DFT results

* vacant O site near the interface of (001)-oriented monoclinic HfO$_{2}$ on amorphous SiO$_{2}$, 6.0 Å into the amorphous SiO2 from interface 1, total charge 0, reaction: Si-Si + HF → Si-F + H-Si: r2SCAN+rVV10 (remark: one path at one site in one model; not checked against measurements) energy of the initial state relative to the neutral site alone and HF in the gas -0.43 eV, energy of the transition state relative to the neutral site alone and HF in the gas 1.28 eV, energy of the final state relative to the neutral site alone and HF in the gas -1.58 eV